Calculations on vacancy-mediated Mg diffusion in WSi2 (tungsten disilicide) (I4/mmm, no. 139) (on the Si sublattice, in a pair with one Si vacancy) with RPBE on r2SCAN geometries (remark: not checked against measurements; activation energies built on it missed their lab check) yield a barrier to migration parallel to the (001) plane of 0.72 eV, an upper-bound activation energy for migration in three dimensions of 1.99 eV and a highest saddle-point energy for solute jumps, relative to the most stable solute–vacancy pair of 0.38 eV.
Calculations on silicon-doped Hf0.5Zr0.5O2, orthorhombic, space group Pbcn (No. 60), 3.12% cation-site doping (no applied stress, one SQS realization with cell contents Zr16Hf15SiO64) with HSE06 on r2SCAN+rVV10 geometries (remark: not checked against measurements) yield a ΔE_HOMO relative to the polar Pca2_1 phase, aligned at the anions of -0.28 eV and a ΔE_CBM vs polar Pca21 phase (anion alignment) of 0.08 eV.
With HSE06 on r2SCAN geometries, we obtain for As-site N at the As core of the 90° Lomer dislocation in GaAs (gallium arsenide) (F-43m, no. 216) (Burgers vector 1/2⟨110⟩, line along ⟨110⟩, glide plane (001), core structure: 5/7 ring, one defect per 16.0 Å of line) (remark: not checked against measurements; the crystal between the cell's cores is strongly sheared) a thermodynamically stable defect charge state at the core, EF at 47% of the band gap above the VBM of 0.00 e and a stable q (bulk site, EF 47% of the way from VBM to CBM) of 0.00 e.
With DFT-PBEsol, we obtain for Al_4 cluster on monolayer MoS2 (without surface reaction) (remark: the same calculation in r2SCAN+rVV10 missed its lab check) an energy of the heaped or upright form less the flat-lying form of 0.54 eV.
Calculations on the reaction Al(CH3CH(CH2)CH3)3* + TiI4* → Al(CH3CH(CH2)CH3)3I* + TiI3* on Al-terminated γ-TiAl(110) with r2SCAN+rVV10//rev-vdW-DF2 (remark: this method puts whole depositions too far uphill; the energy of spin polarization is rev-vdW-DF2's; an adsorbed state has a lower form, perhaps behind a barrier; the slab's lower magnetic state isn't used) yield a reaction energy with each species adsorbed separately of -1.50 eV.
With ωB97M-V//ωB97X-D3(BJ), we obtain for the gas-phase ion-pair formation e⁻ + InHCl2 → InCl2⁺ + H⁻ + e⁻ (remark: not checked against measurements) a thermodynamic threshold (T = 0 K) of 10.22 eV.
With DFT-r2SCAN, we obtain for Sb substituting for Si at the Σ5 (210)[001] symmetric tilt grain boundary in fluorite NiSi2 (solute on the Si site 1.0 Å away from the interface plane, boundary area of 1.30 nm² per solute atom) (remark: not checked against measurements) an energy of the segregated solute minus that of the solute on a substitutional site in bulk NiSi2 of -1.16 eV.
With rev-vdW-DF2//r2SCAN+rVV10, we obtain for the reaction [C5H9O2]* + Hf(NMe2)4 → NMe2* + [C5H9O2]Hf(NMe2)3 (Hf(NMe2)4 = tetrakis(dimethylamido)hafnium) at a full inhibitor layer of pivalic acid (bound by tBuCOOH + OH* → C5H9O2* + H2O; 2.8 per nm²), less one molecule per cell, on a-SiO2 with a surface OH coverage of 4.1 per nm² (supercell area of 1.45 nm²) (remark: not checked against measurements; an unconfirmed saddle; one patch of a glass that a learned potential made; the slab has a lower form) an ETS relative to the separated reactants of 0.51 eV and a surface reaction barrier starting from the adsorbed state of 1.36 eV.
Calculations on CH2OH adsorbed on the Si-terminated TaSi2(10-12) surface with rev-vdW-DF2 yield an adsorbate net charge from Bader charge analysis of -0.70 e, a ΔWF on adsorption, 1.53 nm² per adsorbate of -0.30 eV and a maximum harmonic vibrational wavenumber of the adsorbate of 3404 cm⁻¹.
Calculations on polar orthorhombic (Pca2_1) HfO2, W on 12.5% of cation sites, compensating cation vacancies on 6.25% of cation sites (stress-free, one Hf26W4O64 SQS, most favourable unconstrained ferroelectric reversal path identified in a cell of 32 f.u.) with r2SCAN+rVV10 (remark: not checked against measurements; the path passes a structure below both polar states; the saddle is unconfirmed) yield a ferroelectric switching barrier of 22.2 meV per formula unit.
With optB88-vdW//r2SCAN+rVV10, we obtain for the reaction O-H* + HfI4 → O-HfI3* + HI at a full inhibitor layer of trimethoxy(propyl)silane (bound by Si(nPr)(OMe)3 + H* → SiC5H13O2* + CH4O; 2.5 per nm²), less one molecule per cell, on a-HfO2 with a surface OH coverage of 6.7 per nm² (supercell area of 1.19 nm²) (remark: not checked against measurements; one patch of a glass that a learned potential made) a net reaction energy with reactants and products at infinite separation of -0.66 eV.
With r2SCAN + T-matrix and Boltzmann transport, we obtain for Zn substituting for In in wurtzite indium nitride (P6_3mc, no. 186) (direction-averaged, defect charge -1, carrier-phonon scattering not included) (remark: this method missed its lab check on dopants that give free carriers; the defect's scattering is probably a little low) a defect concentration at which κ_latt(300 K) is 10% below its defect-free value of 2.7e+19 per cm³ and a defect concentration at which κ_latt(300 K) is 50% below its defect-free value of 4e+20 per cm³.
With PBE0-D3(BJ)//ωB97X-D3(BJ), we obtain for the gas-phase ligand exchange MoO2(acac)2 + Si2H6 → MoH(O)2(acac) + CH3C(O)CHC(CH3)OSiH2SiH3 (acac: acetylacetonate) (remark: not checked against measurements; part of the path wasn't followed, so the barrier may be higher) a 298 K activation enthalpy for the singlet channel measured from the separated-reactant asymptote of 124.5 kJ mol⁻¹.
Calculations on the gas-phase reaction ScCp2(OEt) → ScCp2 + OEt with a collision-limit estimate on ωB97M(2)//PBE0-D3(BJ) (remark: not checked against measurements) yield a log10 k∞ (s⁻¹), upper bound, 200 °C of -29.7, a log10 k∞ (s⁻¹), upper bound, 300 °C of -21.0 and a log10 k∞ (s⁻¹), upper bound, 400 °C of -14.9.
With transition-state theory on rev-vdW-DF2//r2SCAN+rVV10, we obtain for the reaction O-H* + Ru(PhEt)(Et-chd) → O-Ru(Et-chd)(PhEt·H)* (Ru(PhEt)(Et-chd) = (1-ethyl-1,4-cyclohexadiene)(ethylbenzene)ruthenium) on hydroxylated monoclinic ZrO2(-111) facet bearing 4.5 bridging OH groups per square nanometer (1.33 nm² periodic slab, gas held at 10 Pa) (remark: this method missed its lab check on sticking probabilities; a higher saddle may lie on the way; a lower path may exist; with estimated vibrations) a common logarithm of the forward reaction rate coefficient (per second, from the adsorbed state) at 250 °C of -8.2.
With r2SCAN with half a core hole, we obtain for an O atom (neighbours Zn at 1.92 Å (which has 4 O), Ga at 1.94 Å (5 O), In at 2.19 Å (5 O), In at 2.35 Å (6 O); 3.21 Å from the defect) at an O vacancy (charge +2; the missing O was bonded to 1 Ga and 2 Zn; nearest metals Zn at 2.4 Å, Ga at 2.5 Å, Zn at 2.7 Å, Zn at 3.0 Å and Zn at 3.4 Å) in amorphous InGaZnO_x (In/Ga/Zn molar ratio 5/1/3) (convolved with a 1 eV broadening function, energies calibrated on the observed peak of ZnO) (remark: such values missed their lab check; a learned potential made the glass; includes a lasting rearrangement of the glass) an E_onset (O K-edge, σ = 0.25 Mb) of 531.79 eV, a center of mass of the O K-edge XAS spectrum between 528 and 548 eV of 538.78 eV, a position of the 1st of 4 absorption peaks at the O K edge of 534.1 eV, an O K-edge absorption peak energy (2nd of 4 peaks) of 536.1 eV, a hν at O K-edge XAS peak 3 of 4 of 537.6 eV and an O K-edge XAS peak position (4th of 4 peaks) of 540.0 eV.